Calculated properties

- Sc4CdPb (P-6m2): PET-MAD-S 1.6 (machine-learned potential) volume 23.1 Å³/atom
- Ca4AsBiO (I4mm): r2SCAN (remark: without LO-TO splitting) top optical phonon 362 cm-1
- NbMo (Cmmm): PBE density of states within about 0.2 eV of the Fermi level 0.631 states/eV per atom, mean Fermi velocity 7.460 10⁵ m/s
- AlSb (F-43m), -1.2% biaxial strain in the (111) plane: PBEsol lowest optical phonon at the zone centre (negative if imaginary) 316.2 cm⁻¹, mean electronic relative permittivity 11.86, long-wavelength refractive index (mean over directions) 3.443; vs lab value: unstrained AlSb (zincblende, F-43m): electronic permittivity = 10.24 (from refractive index), refractive index = 3.4 (300 K)
- ordered Hf0.75Zr0.25O2 (P-4m2): PBE computed band gap 4.42 eV
- ordered Sn0.375Ge0.375Si0.25 (P3m1), at 1.5 GPa: HSE06 (remark: doubtful: the k-points may have missed a band edge, or a crossing of bands) computed smallest direct gap 0.367 eV
- Rb2ZnCoCl6 (P-3m1): PBEsol volume 24.6 Å³/atom
- WO3 (Pm-3m), +2% biaxial strain in the (110) plane: PBE0@PBE computed band gap 2.71 eV; vs lab value: WO3 (P21/c): band gap = 2.7 eV (n-type)